Q: What does HSE06 + SOC give for barium magnesium germanide (BaMg4Ge3) [#123]?
A: The number density of carriers of each sign without doping at 300 K is 7.6e+19 per cm³, the number density of carriers of each sign without doping at 600 K is 1.1e+20 per cm³ and the number density of carriers of each sign without doping at 900 K is 1.5e+20 per cm³.

Task: estimate the HSE06 + SOC result for CB electrons in BaAg2SnSe3S [#1].
Answer: 600 K Seebeck coefficient when doped to 1e+18 carriers per cubic centimeter -424 uV/K, 600 K Seebeck coefficient when doped to 1e+19 carriers per cubic centimeter -233 uV/K and 600 K Seebeck coefficient when doped to 1e+20 carriers per cubic centimeter -91 uV/K

Q: What does r2SCAN + SOC give for CB electrons in CaYCuTe2Se [#63] (remark: The undoped crystal's own electrons and holes change the coefficient by 10 μV/K or more up to 10¹⁸ per cm³ at 900 K, and the second set's often at heavier doping and lower temperature too. Those values hang on the gap, and on giving electrons and holes the same relaxation time. r2SCAN usually makes a gap too narrow. HSE06 gives these bands a gap of 1.01 eV)?
A: The highest power factor normalised by the relaxation time at 300 K is 3.9 ×10¹⁰ W/(m K² s), the highest power factor normalised by the relaxation time at 600 K is 11 ×10¹⁰ W/(m K² s) and the highest power factor normalised by the relaxation time at 900 K is 20 ×10¹⁰ W/(m K² s).

Q: What does HSE06 + SOC give for potassium beryllium arsenide (K4BeAs2) [#166]?
A: The Seebeck tensor component Saa at 900 K without doping is -755 uV/K and the Seebeck coefficient Sc of the undoped material at 900 K is -859 uV/K.

Task: estimate the DFT-r2SCAN result for KZn4SbO7 [#186] (temp. 600 K).
Answer: lattice thermal conductivity κL of an individual 100 nm crystallite along the a axis 2.1 W m⁻¹ K⁻¹, phonon thermal conductivity in the b direction inside one 100 nm grain 2.1 W m⁻¹ K⁻¹ and lattice thermal conductivity κL of an individual 100 nm crystallite along the c axis 1.8 W m⁻¹ K⁻¹

Q: What does r2SCAN+rVV10 and r2SCAN give for zirconium iodide (ZrI4) [#15]?
A: The band center of the strongest IR absorption is 170 1/cm, the intensity of the strongest infrared line is 254 km/mol, the total infrared intensity is 754 km/mol and the maximum polar LO phonon wavenumber is 243 1/cm.

Q: What does r2SCAN+rVV10 give for GeP2 [#55] (temp. 600 K)?
A: The median vg of heat-carrying phonons along the direction of lowest κ is 0.93 km s⁻¹ and the median heat-carrier lifetime in the least thermally conductive direction is 23 ps.

Task: estimate the DFT-r2SCAN result for cristobalite-like GeSe2 [#122] (remark: signs depend on the cell's orientation).
Answer: nonlinear optical coefficient d14 58.2 pm/V